Simulation summary

| Compound | Space group | System | Method | Remark | Result |
|---|---|---|---|---|---|
| the gas-phase dissociative electron attachment e⁻ + TaCl2(OMe) → TaCl(OMe) + Cl⁻ | - | - | B2GP-PLYP-D3(BJ)//ωB97X-D3(BJ) | not checked against measurements; a ground state's spin is unsure | thermochemical threshold at 0 K 1.25 eV |
| gas-phase dissociative ionization e⁻ + Ti(OiPr)3 → Ti(OiPr)2⁺ + OiPr + 2 e⁻ | - | - | ωB97M-V//ωB97X-D3(BJ) | not checked against measurements | thermochemical threshold at 0 K 10.81 eV |
| α-cristobalite SiO2(101) with 4.9 single silanols per nm² | - | etch step (*O)SiF3 + MeOH(g) → *OH + SiF3(OCH3)(g) (MeOH breaking the last Si-O back bond; once the site has reacted with 2 HF), 1.63 nm² cell | r2SCAN+rVV10 | - | E_HOMO − E_vac of the slab before reaction -8.26 eV; lowest unoccupied orbital energy of the initial slab on the absolute vacuum scale -1.62 eV; highest occupied energy level of the slab relative to vacuum after the reaction step and removal of any gaseous product -7.96 eV; lowest unoccupied eigenvalue of the reacted slab, referenced to the vacuum level, with no gas-phase products present -1.47 eV |
| trigonal Al3 Ni2 | P-3m1 | point defect Ni(i) | DFT-r2SCAN | not checked against measurements; a lower path may exist | migration volume ΔVm along [001] 16.5 Å^3; ν* (Vineyard), ∥ c 9.9 THz; magnitude of the imaginary frequency at the saddle point along c 3.3 THz |
| (0001) surface of β-Si3N4 with NH2 and NH coverages of 6.0 and 6.0 nm⁻² | - | surface N atom (bonded to H and Si, and to Si of the adsorbate; donating an H bond to N; level with the adsorbate-free surface's top heavy atom) beside the adsorbed product of the step N-H* + SiH2I2 → N-SiH2I* + HI, at a coverage of 0.67/nm² | r2SCAN on r2SCAN+rVV10 geometries | the product may have lower forms | Bader effective charge of nitrogen in the ground state -2.04 e; N Bader charge (core-hole state, incl. hole charge) -1.61 e |
| Pca2₁ Hf0.5Zr0.5O2 with Al on 6.25% and Ta on 6.25% of the cation sites | - | single-domain (001) epitaxial film at -2% in-plane biaxial strain, single Hf14Zr14Al2Ta2O64 SQS, 1 ∥ long axis, 3 ∥ polarization defined relative to the fluorite phase | DFT-r2SCAN | not checked against measurements | d33,f along the film normal -1.75 pm/V |
| neutral Al atom interacting with a neutral Pt atom in vacuum | - | lowest state found, head-on (180° c.m. scattering), c.m. energies | scalar-relativistic PBE0 | not checked against measurements; lacks spin-orbit coupling, which matters here | distance of closest approach at 1 eV 1.665 Å; distance of closest approach at 3 eV 1.605 Å; distance of closest approach at 10 eV 1.468 Å; distance of closest approach at 30 eV 1.278 Å; distance of closest approach at 100 eV 1.032 Å |
| the gas-phase ion-pair formation e⁻ + Hf(OH) → Hf⁺ + OH⁻ + e⁻ | - | - | ωB97M-V//ωB97X-D3(BJ) | not checked against measurements; spin-contaminated; an atom's spin-orbit lowering may be too small | thermochemical threshold at 0 K 10.39 eV |
| H/Si0.5Ge0.5(100)-(2×1) with two H per dimer (one on each atom) | - | band of the Si-H stretch of SiH bonded to three Ge (mixed with the Si-H stretch of SiH bonded to two Ge and Si; one mode per cell), supercell cross-section 1.2 nm² | r2SCAN+rVV10 | not checked against measurements; this method's intensities are noisy on Si and Ge, and weak ones by twofold or more; one random arrangement of the alloy | IR intensity per cell with the field normal to the surface 2.5 km/mol |
| the reaction SiH3OC(CH3)(CHC(CH3)(O))* → acac* + SiH3* on Co/Si-terminated CoSi2(110) | - | acac: acetylacetonate | r2SCAN+rVV10//rev-vdW-DF2 | the same calculation in rev-vdW-DF2 missed its lab check; it probably has a faster way to split | transition-state level on the energy profile, with the gas-phase reactant as zero -1.13 eV |
| CuAu-I GaAlAs2 | - | point defect Ag(Ga), ordered alloy | DD-RSH-CAM | - | minimum stable charge q_min -2 e |
| gaseous ZnCl(acac) | - | name: (acetylacetonato)chlorozinc | binary-encounter-Bethe (BEB) theory on Hartree-Fock orbitals with an ωB97M-V threshold | not checked against measurements | σ_ion (total, electron impact, 10 eV) 0.112 Å²; σ_ion (total, electron impact, 12 eV) 0.544 Å²; σ_ion (total, electron impact, 15 eV) 2.01 Å²; σ_ion (total, electron impact, 20 eV) 5.50 Å²; σ_ion (total, electron impact, 30 eV) 11.2 Å²; σ_ion (total, electron impact, 50 eV) 16.6 Å² |
| Br⁻ + MoOBr3⁺ ion-pair channel of gas-phase MoOBr4 under electron impact | - | - | CCSD(T)//ωB97X-D3(BJ) | not checked against measurements; some of this molecule's thresholds have a large triples correction | thermochemical threshold at 0 K 6.37 eV |
| second intermediate in the aqueous cleavage of the Si-N bond of Si(NHSiH3)(NH2)2-NHSiH3 (a cluster model of silicon nitride) by acid hydrolysis with H3O⁺ | - | 3 further explicit waters, etchant at 1 mol/L, associative path; at this point: adduct | ωB97M-V/SMD//B3LYP-D4 | - | Wiberg bond index of the Si–N bond to the leaving group 0.70; central Si atomic charge (IAO) 1.74 e; IAO charge on the leaving N -1.18 e; Si-O Wiberg bond order (new bond) 0.77 |
| orthorhombic Hf0.5Zr0.5O2 between TiN(111) electrodes | - | O atom (bonded to 2 Hf at 2.02 to 2.07 Å and 1 Zr at 2.14 Å; 3.5 Å into the orthorhombic Hf0.5Zr0.5O2 from the electrode's outer plane that the polarization points away from) in a stack | r2SCAN ΔSCF | atoms' shifts narrowly missed their lab check; one small model of the interface; the stack's own moments are left out; the shift's zero is unsure by a few tenths of an eV | O 1s core-level shift relative to the mean binding energy in orthorhombic Hf0.5Zr0.5O2 3 to 5.5 Å from the metal -0.28 eV |
| Si-I | - | point defect Pd(Si), charge -1, spin 1/2, about C1 symmetry, nucleus: Si with 3 Si at 2.34 to 2.38 Å and 1 Pd at 2.36 Å, 2.36 Å from the atom with the most spin | r2SCAN on HSE06 geometries | not the lowest state that a search found; the ground state is unsure | ∫(ρ↑ − ρ↓) dV over the atom's Voronoi cell 0.152 electrons |
| reaction Mo(PhEt)2(g) + 22/3 (CH3)2NNH2(g) → Mo(s) + 22/3 CH3NCH2(g) + 22/3 HCN(g) + 26/3 CH4(g) | - | PhEt: ethylbenzene | CCSD(T) with measured sublimation enthalpies | - | change in enthalpy on reaction, ΔH, at 298 K 0.86 eV |
| gaseous MnH(CO)5 | - | name: pentacarbonylhydridomanganese | ωB97X-D3(BJ) | - | R_Mn–H 1.567 Å; shortest distance from the central manganese atom to a ligand carbon atom 1.843 Å; longest Mn–C distance from the central atom to a ligand 1.850 Å; smallest C–Mn–C bond angle 89 degrees; widest C–Mn–C angle 166 degrees; smallest angle subtended at manganese by its carbon and hydrogen neighbours 83 degrees |
| neutral Zn atom interacting with a neutral Tc atom in vacuum | - | lowest electronic state found, unrestricted calculation | scalar-relativistic Hartree-Fock | unlike r2SCAN's | excess of α over β electrons at an interatomic distance of 0.6 Å 3; excess of α over β electrons at an interatomic distance of 0.7 Å 3; excess of α over β electrons at an interatomic distance of 0.8 Å 3; excess of α over β electrons at an interatomic distance of 0.9 Å 3; excess of α over β electrons at an interatomic distance of 1.4 Å 3; excess of α over β electrons at an interatomic distance of 1.8 Å 5 |
| gas-phase dissociative electron attachment e⁻ + SiH2(tBu) → SiH2⁻ + tBu | - | - | B2GP-PLYP-D3(BJ)//ωB97X-D3(BJ) | not checked against measurements | thermochemical threshold at 0 K 1.37 eV |
| reaction Ti(N(CH3)2)2Cl2* + SiI3* → Ti(N(CH3)2)2Cl* + SiClI3* on Si-terminated C54-TiSi2(111) | - | - | RPBE//rev-vdW-DF2 | a lower path, on which other bonds change too, may exist; further bonds break past the saddle | activation barrier from reactants adsorbed at infinite separation 1.85 eV |
| unsupported 8-cation-layer HfO2 (-101) slab cleaved from the monoclinic P21/c phase | - | 2 H2O adsorbed on each surface per 35 Å² cell | one-shot HSE06 on r2SCAN+rVV10 orbitals and geometries | not checked against measurements | total energy referenced to the bulk monoclinic (P21/c) crystal and isolated H2O molecules at T = 0 K 36.3 meV per cation |
| dissociation of Si2H6* into SiH3SiH2* and H* on Si-terminated hexagonal MoSi2(10-11) | - | - | r2SCAN+rVV10//rev-vdW-DF2 | not checked against measurements; a bond is so stretched that an adsorbate may be little more than its pieces | reaction energy with each species adsorbed separately -1.44 eV |
| [010]-axis (102) symmetric tilt GB in rutile-structured SnO2 | - | - | DFT-r2SCAN | - | shortest O–O interatomic distance 2.57 Å; closest O-Sn distance 1.96 Å; shortest Sn–Sn interatomic distance 2.90 Å |